Calculated properties

An N atom (in C9H17HfN2; bonded to 2 C and Hf, and to Si of the surface) of the adsorbed product of the step HfCp(NMe2)3 → Hf(C5H5)(NMe2)2* + NMe2* on clean Si(100)-p(2×2) surface with asymmetric dimers (adsorbed at a surface density of 0.85 × 10¹⁴ per cm²) was studied in HSE06 ΔSCF on r2SCAN+rVV10 geometries (remark: not checked against measurements; the product may have lower forms), where its N 1s binding energy shift vs. N bound to 2 C and Hf in HfCp(NMe2)3 vapor equals 1.53 eV.

Within optB88-vdW//r2SCAN+rVV10, the reaction O-H* + HfI4 → O-HfI3* + HI on a-Ta₂O₅ (4.7 OH/nm²) (1.27 nm² of surface per supercell) (remark: r2SCAN+rVV10 missed its lab check on barriers; includes a surface proton's move; one patch of a glass that a learned potential made; the slab has a lower form) is found to have a surface reaction barrier starting from the adsorbed state of 0.85 eV.

The reaction O-H* + Hf(NMe2)4 → O-Hf(NMe2)3* + HNMe2 (Hf(NMe2)4 = tetrakis(dimethylamido)hafnium) at a full inhibitor layer of (dimethylamino)trimethylsilane (bound by SiMe3(NMe2) + H* → SiC3H9* + C2H7N; 2.7 per nm²), less one molecule per cell, on a-Al₂O₃ (7.2 OH/nm²) (1.11 nm² surface unit cell, gas-phase pressure of 10 Pa) was studied in transition-state theory on HSE06-D3(BJ)//r2SCAN+rVV10 (remark: not checked against measurements; one patch of a glass that a learned potential made; the slab has a lower form; with estimated vibrations), where its log10 of the site-normalised net rate (s⁻¹) at 150 °C, parallel reactions not considered equals 2.4, its log10 of the site-normalised net rate (s⁻¹) at 250 °C, parallel reactions not considered equals 0.7 and its log10 of the site-normalised net rate (s⁻¹) at 350 °C, parallel reactions not considered equals -0.5.

Vacancy-mediated migration of Ti in TaSi₂ in #180 (substituting for Ta, as a complex with a vacant Ta site) was studied in r2SCAN meta-GGA (remark: not checked against measurements; an upper bound; activation energies built on it missed their lab check), where its migration energy along [001] equals 5.69 eV, its upper limit on the migration energy for diffusion in all three dimensions equals 5.73 eV and its peak energy of the highest impurity–vacancy exchange step, measured from the most strongly bound impurity–vacancy pair equals 4.59 eV.

Within PW6B95-D3(BJ)//ωB97X-D3(BJ), the product complex of the gas-phase ligand exchange Ti(N(CH3)2)4 + AlCl3 → Ti(N(CH3)2)3Cl + Al(N(CH3)2)Cl2 (spin singlet) (remark: not checked against measurements) is found to have a ΔH_298 with respect to the isolated reactants of -196.9 kJ/mol.

Within PBEsol with a finer k-mesh on r2SCAN+rVV10 geometries, a shorted capacitor of polar (Pca21) Hf0.5Zr0.5O2 (001) between W(110) electrodes (8 cation planes thick, ordered alloy, bcc W strained to fit the film, abrupt single-domain model, polarization counted from cubic fluorite, with 1 O added for each outermost cation at its top interface) (remark: not checked against measurements) is found to have an areal energy difference ΔE/A (polarised up minus polarised down) of -0.04 J/m².

Within r2SCAN meta-GGA, an O atom (bonded to 4 In; 3.10 Å from the defect) at interstitial H (charge +1; as a hydroxyl; nearest metals Zn at 2.2 Å, In at 2.5 Å, In at 2.5 Å, Zn at 2.7 Å and In at 2.8 Å) in amorphous In-Zn oxide (In:Zn = 5:1) (remark: such values missed their lab check; a learned potential made the glass) is found to have a ¹⁷O QCC (C_Q) of 1.81 MHz and a η (EFG) of 0.43.

O-site F paired with the H interstitial (F(O)–Hᵢ) in monoclinic HfO₂ in #14 (charge +1, spin 1/2, on the O site with 3 Hf at a mean 2.08 Å, about C1 symmetry, nucleus: F with 3 Hf at 2.15 to 2.26 Å and 1 O at 2.47 Å, part of the defect, 3.9 Å from the atom with the most spin) was studied in DD-PBE0 on HSE06 geometries (remark: this charge is never the stable one), where its isotropic ¹⁹F hyperfine coupling constant equals -0.32 MHz, its anisotropic hf coupling A_aniso of ¹⁹F (A∥ = A_iso + 2A_aniso) equals 0.69 MHz and its ∫(ρ↑ − ρ↓) dV over the atom's Voronoi cell equals 0.001 electrons.

A C atom (in C12H33N4Zr; bonded to 2 H, N and C; C-N 1.45 Å, C-C 1.53 Å; one of 3 alike) of reacted Zr(NEtMe)4 (turned into C12H33N4Zr (with H from the slab, on O)) on α-quartz SiO2(0001) with 9.7 geminal silanols per nm² (coverage 0.70 per nm²) was studied in HSE06 ΔSCF on r2SCAN+rVV10 geometries (remark: not checked against measurements; other products may be lower), where its core-level C 1s binding-energy shift (relative to C bonded to 2 H, N and C in gaseous Zr(NEtMe)4) equals -0.11 eV.

the aqueous reaction HF + Si(OH)2(OSiH3)(CH2CH2CF3) → SiH3(OH) + SiF(OH)2(CH2CH2CF3) (undissociated molecules at 1 mol/L in pure water, no explicit solvent) was studied in r2SCAN-D4/SMD//B3LYP-D4 (remark: checked against only a few measurements; the continuum hydrates HF too weakly), where its reaction Gibbs energy Δ_rG at 25 °C equals -33.3 kJ/mol.

Within r2SCAN+rVV10 with PBEsol's Born charges and ε∞, Sr₂ZrO₄ in #138 is found to have an ε_s (at 0 K) of 21.7.

AlBrI3 adsorbed on Al-terminated Al3Ti(110) was studied in optB88-vdW//rev-vdW-DF2 (remark: the same calculation in rev-vdW-DF2 missed its lab check), where its formation energy w.r.t. Al(s) + HBr(g) + HI(g) + H₂(g) equals -6.15 eV.

MoOCl4 adsorbed on amorphous Si2N2O with 1.7 NH2, 3.4 OH and 3.4 NH per nm² (1.18 nm² cell, gas at 10 Pa) was studied in transition-state theory on rev-vdW-DF2//r2SCAN+rVV10 (remark: not checked against measurements; one patch of a glass that a learned potential made; the slab has a lower form), where its log10 θ_mol,eq (fractional, non-reactive) at 250 °C equals -4.7.

the Co-doped (101̄3)[12̄10] symmetric tilt grain boundary in hcp Ru (sitting substitutionally on Ru positions, solute excess counted as 4.5 solute atoms per nm²) was studied in r2SCAN + Landauer transport (remark: this method missed its lab check on pure metals' clean boundaries; the functionals differ widely on the added resistance; what a magnetic solute adds depends strongly on the functional; the functionals differ on the solute's moment; may not be converged), where its spin-up channel area-specific resistance equals 0.919 fΩ m² and its spin-down areal resistance equals 0.681 fΩ m².

the loss of NH₂ from GaH₂(NH₂) to give GaH₂ in the gas phase was studied in ωB97M-V//ωB97X-D3(BJ) (remark: not checked against measurements), where its dissociation energy at 0 K equals 3.96 eV.

the aqueous species Zn(NH₃)₂(H₂O)₄²⁺ (oct., spin mult. 1) was studied in B3LYP-D4/C-PCM with no outer waters, where its d(O–H) of the most positively charged hydrogen equals 0.971 angstrom, its ZPE equals 453.8 kJ/mol and its coordination number of Zn equals 6.